{"formula": "LaSnSi", "sg": "Cmcm", "xc": "r2SCAN", "number of 5p electrons per tin atom in filled states": 2.6, "band center ε_5p − EF of occupied Sn states [eV]": -2.30, "number of 3p electrons per silicon atom in filled states": 2.8, "band center ε_3p − EF of occupied Si states [eV]": -2.54}
{"formula": "CaFeGaO4", "sg": "Cmcm", "xc": "r2SCAN+U", "average QTAIM atomic volume of Ca [Å3]": 11.5, "average QTAIM atomic volume of Fe [Å3]": 9.9, "average QTAIM atomic volume of Ga [Å3]": 9.1, "average QTAIM atomic volume of O [Å3]": 15.1}
{"formula": "MnHfTe4", "sg": "P2/m", "xc": "HSE06", "computed energy band gap [eV]": 0.00}
{"formula": "Y3AuS6", "sg": "P-1", "xc": "r2SCAN", "stiffness matrix element C24 [GPa]": -6.1, "stiffness matrix element C25 [GPa]": 9.4, "stiffness matrix element C26 [GPa]": 3.6, "stiffness matrix element C34 [GPa]": -1.9, "stiffness matrix element C35 [GPa]": 3.8, "stiffness matrix element C36 [GPa]": 8.8}